First-principles data

compound	space group	functional	result
C11H10AuCl4N	P-1, #2	r2SCAN+rVV10	mean Bader charge (N) -1.35 e; mean Bader charge (H) 0.14 e; mean Bader charge (Au) 0.84 e; mean Bader charge (C) 0.08 e; mean Bader charge (Cl) -0.42 e
Ta2NbZn	P21/m, #11	r2SCAN	mean Bader charge (Ta) 0.05 e; mean Bader charge (Nb) 0.38 e; mean Bader charge (Zn) -0.48 e
Co3(PO4)2·8H2O	C2/m	r2SCAN+U+rVV10	mean Bader charge (Co) 1.46 e; mean Bader charge (H) 0.64 e; mean Bader charge (P) 3.86 e; mean Bader charge (O) -1.39 e
Ba5Sr2In5	R-3m	r2SCAN	mean Bader charge (Ba) 1.06 e; mean Bader charge (Sr) 1.19 e; mean Bader charge (In) -1.53 e